Calculated properties

* a 4-atom Nb cluster on bare rutile TiO2(110), lowest flat-lying form: r2SCAN+rVV10 (remark: depends on the slab's thickness) minimum intra-cluster Nb-Nb bond length 2.71 angstrom, shortest bond length to surface O 2.03 angstrom, net Bader charge of the cluster 3.44 e, net Hirshfeld spin moment of the cluster 2.0 μ_B, adhesion energy from a single-point free-cluster reference at the supported geometry (positive if bound) 14.44 eV
* cluster of 5 niobium atoms on an octahedrally coordinated (1T) PtSe$_2$ monolayer, lowest flat-lying form: r2SCAN+rVV10 (remark: the flat form isn't level) minimum intra-cluster Nb-Nb bond length 2.35 angstrom, shortest bond length to surface Se 2.43 angstrom, net Bader charge of the cluster 2.73 e, net Hirshfeld spin moment of the cluster 0.7 μ_B, adhesion energy from a single-point free-cluster reference at the supported geometry (positive if bound) 8.57 eV